With r²SCAN+rVV10, we obtain for KTe3 in #12 a density ρ of 4.30 g/cm^3, a cohesion energy of 2.56 eV/atom and a total DOS at the Fermi energy of 0.451 per eV per atom.

With HSE06, we obtain for half-Heusler HfIrSb in F-43m a computed minimum direct band gap of 1.76 eV.

Calculations on Y6WO12 in #148 with HSE06 yield a computed minimum direct band gap of 4.60 eV.

Calculations on WAl3B8 in P6/mmm with r2SCAN yield an attenuation length at a wavelength of 30.4 nm from time-dependent DFT of 50.1 nm, an attenuation length at a wavelength of 58.4 nm from time-dependent DFT of 9.3 nm, a R(30.4 nm) from TDDFT of 0.54 % and a R(58.4 nm) from TDDFT of 38.9 %.

With optB86b-vdW, we obtain for PbSb2Te4 in #166 a density ρ of 6.95 g/cm^3 and a signed distance to the hull of all other phases (positive above) of -9 meV/atom.

With HSE06, we obtain for MgHgO2 in R-3m a computed minimum direct band gap of 3.76 eV, a density ρ of 7.94 g/cm^3 and a signed distance to the hull of all other phases (positive above) of 16 meV/atom.

Calculations on KBaP in #62 with r²SCAN, of the electrons alone, at long wavelengths yield a birefringence of 0.081 and a refractive index n of 2.321.

With r2SCAN, we obtain for Ag2PbBr4 in #139 a computed bandgap energy of 1.60 eV.